Calculated properties

compound & system & method & remark & thermodynamic threshold (T = 0 K) [eV] \\
\hline
gas-phase dissociative electron attachment e⁻ + In(dmae) → In + dmae⁻ & dmae: 2-dimethylaminoethoxo & r²SCAN-D4//ωB97X-D3(BJ) & not checked against measurements & 2.04 \\
gas-phase dissociative ionization e⁻ + styrene → C8H7⁺ (SMILES [CH]=Cc1ccccc1) (rearranged) + H + 2 e⁻ & - & ωB97M-V//ωB97X-D3(BJ) & - & 10.99 \\
the gas-phase ion-pair formation e⁻ + HfF4(OH2) → HfF4⁻ + H2O⁺ + e⁻ & - & PBE0-D3(BJ)//ωB97X-D3(BJ) & not checked against measurements & 12.68 \\
gas-phase dissociative ionization e⁻ + OtBu → Me2CO⁺ + CH3 + 2 e⁻ & parent molecule: tert-butoxyl radical & B2GP-PLYP-D3(BJ)//ωB97X-D3(BJ) & not checked against measurements & 9.61 \\
gas-phase dissociative ionization e⁻ + SeCl(OiPr) → Se(OiPr)⁺ + Cl + 2 e⁻ & - & ωB97M-V//ωB97X-D3(BJ) & not checked against measurements & 11.02 \\
the gas-phase dissociative electron attachment e⁻ + C2H5Cl → CH2Cl + CH3⁻ & parent molecule: chloroethane & CCSD(T)//ωB97X-D3(BJ) & not checked against measurements & 3.71 \\
dissociative electron attachment to gas-phase Co(SiH$_{3}$)(CO)$_{3}$ forming SiH$_{3}$⁻ and Co(CO)$_{3}$ & - & r²SCAN-D4//ωB97X-D3(BJ) & not checked against measurements; the double hybrid and the other functionals disagree & 1.04 \\
electron-induced loss of a singly charged iodine cation from gas-phase PI$_{3}$ leaving neutral PI$_{2}$ and 2 free electrons & - & r²SCAN-D4//ωB97X-D3(BJ) & not checked against measurements & 12.18 \\
gas-phase dissociative electron attachment e⁻ + C6F5 → C6F4⁻ (SMILES Fc1c#cc(F)c(F)c1F) + F & parent molecule: pentafluorophenyl radical & r²SCAN-D4//ωB97X-D3(BJ) & not checked against measurements & 1.86 \\
the gas-phase dissociative ionization e⁻ + TaCl5(NH3) → TaCl5 + NH3⁺ + 2 e⁻ & - & PBE0-D3(BJ)//ωB97X-D3(BJ) & not checked against measurements & 11.21 \\
gas-phase dissociative ionization e⁻ + InMe2(SiCl3) → InMe2 + SiCl3⁺ + 2 e⁻ & - & B2GP-PLYP-D3(BJ)//ωB97X-D3(BJ) & not checked against measurements & 10.67 \\
dissociative attachment process e + BBr$_{2}$ → Br⁻ + BBr in the gas phase & - & B2GP-PLYP-D3(BJ)//ωB97X-D3(BJ) & not checked against measurements & -0.37 \\
gas-phase negative ion formation via e⁻ + SiF$_{3}$Cl → SiF$_{2}$Cl⁻ + F & - & r²SCAN-D4//ωB97X-D3(BJ) & not checked against measurements & 4.32 \\
gas-phase dissociative ionization e⁻ + TiCpF → TiCp⁺ + F + 2 e⁻ & - & CCSD(T)//ωB97X-D3(BJ) & not checked against measurements & 12.38 \\
the gas-phase dissociative ionization e⁻ + GeH2Cl → GeHCl + H⁺ + 2 e⁻ & - & B2GP-PLYP-D3(BJ)//ωB97X-D3(BJ) & not checked against measurements & 15.44 \\
gas-phase dissociative ionization e⁻ + GeF4(py) → GeF4 + pyridine⁺ + 2 e⁻ & py: pyridine & r²SCAN-D4//ωB97X-D3(BJ) & not checked against measurements & 9.70 \\
gas-phase dissociative ionization e⁻ + ZnHMe → ZnMe⁺ + H + 2 e⁻ & - & PBE0-D3(BJ)//ωB97X-D3(BJ) & not checked against measurements & 10.53 \\
gas-phase dissociative ionization e⁻ + Mg(NEt2)(OH) → Mg(NEt2) + OH⁺ + 2 e⁻ & - & r²SCAN-D4//ωB97X-D3(BJ) & not checked against measurements & 17.52 \\
the gas-phase dissociative ionization e⁻ + InMe(hfac) → InMe + hfac⁺ (rearranged) + 2 e⁻ & hfac: hexafluoroacetylacetonato & B2GP-PLYP-D3(BJ)//ωB97X-D3(BJ) & not checked against measurements & 12.84 \\
gas-phase dissociative electron attachment e⁻ + nacnac → CH3NCCHC(CH3)NCH3⁻ + CH3 & parent molecule: the neutral radical of the N,N'-dimethyl-2,4-pentanediiminato ligand & ωB97M-V//ωB97X-D3(BJ) & not checked against measurements & 1.65 \\
gas-phase dissociative ionization e⁻ + Au(PMe3) → Au + PMe3⁺ + 2 e⁻ & - & ωB97M-V//ωB97X-D3(BJ) & not checked against measurements & 9.02 \\
the gas-phase dissociative electron attachment e⁻ + Si(O)HMe → Si(O)Me⁻ + H & - & PBE0-D3(BJ)//ωB97X-D3(BJ) & not checked against measurements & 1.66 \\
dissociative electron ionisation of isolated Sc(OH)$_{3}$ (products: Sc(OH)$_{2}$, OH⁺, 2 e⁻) & - & PBE0-D3(BJ)//ωB97X-D3(BJ) & not checked against measurements & 18.21 \\
loss of neutral GaCl$_{2}$ on electron ionization of gaseous GaCl$_{2}$(NSi$_{2}$H$_{6}$) to leave a rearranged NSi$_{2}$H$_{6}$⁺ cation and 2 free electrons & - & B2GP-PLYP-D3(BJ)//ωB97X-D3(BJ) & not checked against measurements & 9.76 \\